With transition-state theory on rev-vdW-DF2//r2SCAN+rVV10, we obtain for the etch step (*O)3Si(OH) + HF(g) + NH3(g) → (*O)2SiF(OH) + *OH + NH3(g) (HF breaking the Si-O back bond, with NH3 as the proton's relay) on OH-covered amorphous SiO2 (4.1 nm⁻²) (starting geometry around one Si atom: Si-O bonds of 1.60, 1.63, 1.64 and 1.64 Å, in a cell of 1.45 nm²) (remark: r2SCAN+rVV10 missed its lab check on barriers; a higher saddle may lie on the way; one patch of a glass that a learned potential made; one site of one small amorphous model; the products lie above the transition state; the saddle covers only a later part of the step; the surface is metastable, as it has a lower form) a log10 of the rate constant of crossing the barrier in s⁻¹ (from the adsorbed state, 25 °C) of -2.5, a log10 of the rate constant of crossing the barrier in s⁻¹ (from the adsorbed state, 250 °C) of 4.0 and a log10 of the rate constant of crossing the barrier in s⁻¹ (from the adsorbed state, 600 °C) of 7.5.
With DD-PBE0 on HSE06 geometries, we obtain for an oxygen divacancy in zircon-type hafnium(IV) silicate (charge +1, spin 1/2, about C2v symmetry, nucleus: O with 1 Si at 1.65 Å and 2 Hf at 2.10 to 2.25 Å, 3.81 Å from the atom with the most spin, mean of 2 alike) (remark: the sign means little, as η is near 1) a quadrupole coupling eQVzz/h of ¹⁷O of 3.43 MHz.
Calculations on Ga on Si's site next to Pt on Si's site in diamond cubic Si (space group Fd-3m) (net spin 0 μB at charge +1 and 1 μB at charge 0) with DD-r2SCAN yield a transition level above valence band (+1/0) of 0.42 eV and a transition level below conduction band (+1/0) of 0.73 eV.
With one-shot HSE06 on r2SCAN+rVV10 orbitals and geometries, we obtain for a free-standing (111) film of 5 cation layers cut from monoclinic (P21/c) Hf0.5Zr0.5O2 (Hf and Zr in alternate planes, with 2 H2O taken up on each face per 49 Å² cell) (remark: not checked against measurements; sensitive to the arrangement of H; the k-mesh can miss a band edge) an electron affinity (from the bulk band edge, face with the higher vacuum level) of 2.16 eV and an electron affinity (from the bulk band edge, face with the lower vacuum level) of 2.12 eV.